DFT results

Cs2Zn2Si8O19 (space group C2); DFT-r2SCAN; hole effective mass along the b axis 3.7 m_0; effective mass of holes in the a direction 15 m_0
KAgPS3 (space group C2/m, monoclinic); r²SCAN+rVV10; hole effective mass along the b axis 0.47 m_0; hole mass mh at 14 degrees from [101] 0.83 m_0; hole mass mh at 10 degrees from [10−1] 3.1 m_0
Ba2MgS3 (space group Pnma, orthorhombic); r²SCAN+rVV10; hole effective mass along c 1.7 m_0; effective mass of holes in the a direction 1.9 m_0; hole effective mass along the b axis 4.8 m_0
KMnFeCl6 (space group P312, trigonal); r²SCAN+U+rVV10; m* of holes parallel to the (001) plane 7.3 m_0; hole effective mass along c 17 m_0
ordered GeTe0.5Se0.5 (space group R3m, rhombohedral); r²SCAN+rVV10; m* of holes parallel to the (001) plane 0.32 m_0; hole effective mass along c 0.70 m_0
MnPF (space group P-1, triclinic); DFT-r2SCAN; mh* (14° from a) 0.33 m_0; effective mass of holes at 20° to the ac-plane normal 1.0 m_0; out-of-plane hole effective mass (⊥ ab) 32 m_0
Na2InVF8 (space group Cmmm, orthorhombic); r²SCAN+U; effective mass of holes in the a direction 29 m_0; hole effective mass along the b axis 45 m_0
Sc2Se3 (space group Fddd, orthorhombic); DFT-r2SCAN; hole effective mass along the b axis 0.55 m_0; effective mass of holes in the a direction 0.58 m_0; hole effective mass along c 0.58 m_0
TlSrMnCl5 (space group C2/c, monoclinic); r²SCAN+U+rVV10; effective mass of holes in the a direction 2.0 m_0; hole effective mass along the b axis 40 m_0
Ba2Ga3Te6O16F5 (space group P4/mbm, tetragonal); DFT-r2SCAN; m* of holes parallel to the (001) plane 3.1 m_0; hole effective mass along c 40 m_0
SrCu2F8 (space group I422, tetragonal); DFT-r2SCAN; m* of holes parallel to the (001) plane 5.9 m_0
Na2CdMnBr6 (space group R3, rhombohedral); r²SCAN+U+rVV10; m* of holes parallel to the (001) plane 1.7 m_0; hole effective mass along c 1.2 m_0
RaIn2O4 (space group P21/m, monoclinic); DFT-r2SCAN; mh* (10° from a) 2.0 m_0; hole effective mass along the b axis 2.9 m_0; effective hole mass along a direction tilted 10° from the normal to the a–b plane 3.3 m_0
C13H10BrN3O (space group P-1, triclinic); r²SCAN+rVV10; mh* (16° from a*) 4.4 m_0; effective mass of holes at 16° to the b-axis 7.9 m_0
Sr2InSe4 (space group P-1, triclinic); r²SCAN+rVV10; effective mass of holes at 6° to the b-axis 1.3 m_0; mh* (5° from a) 3.0 m_0; out-of-plane hole effective mass (⊥ ab) 31 m_0
Na4Be3O5 (space group C2/c, monoclinic); DFT-r2SCAN; hole mass mh at 3 degrees from [101] 3.5 m_0; hole mass mh at 6 degrees from [10−1] 9.0 m_0; hole effective mass along the b axis 9.2 m_0
AgGe2AsS6 (space group C2/c, monoclinic); DFT-r2SCAN; hole effective mass at 20 degrees from the crystallographic c direction 0.64 m_0; mh* (20° from a*) 0.82 m_0; hole effective mass along the b axis 2.5 m_0
Sr4GeP4 (space group P42/nmc, tetragonal); r²SCAN+rVV10; m* of holes parallel to the (001) plane 0.78 m_0; hole effective mass along c 3.6 m_0
Na3ErBr6 (space group C2, monoclinic); r²SCAN+rVV10; effective hole mass along a direction tilted 5° from the normal to the a–b plane 1.2 m_0; mh* (5° from a) 4.5 m_0; hole effective mass along the b axis 6.4 m_0
Rb3MnSc2S6 (space group C2/m); DFT-r2SCAN; effective mass of holes in the a direction 3.8 m_0; hole effective mass along the b axis 19 m_0
Eu2H2IBr (space group P4mm); r²SCAN+rVV10; m* of holes parallel to the (001) plane 33 m_0
C4H6FKN2O6S (space group P-1, triclinic); r²SCAN+rVV10; hole mass mh at 10 degrees from [101] 8.3 m_0; hole mass mh at 11 degrees from [1−10] 31 m_0; hole mass mh at 12 degrees from [11−1] 35 m_0
C19H18OS (space group P-1, triclinic); r²SCAN+rVV10; effective mass of holes in the [110] direction 1.7 m_0; mh* (33° from a) 7.5 m_0; effective hole mass along a direction tilted 18° from the normal to the a–b plane 21 m_0
Ba2H3At (space group P-3m1, trigonal); DFT-r2SCAN; m* of holes parallel to the (001) plane 0.34 m_0; hole effective mass along c 16 m_0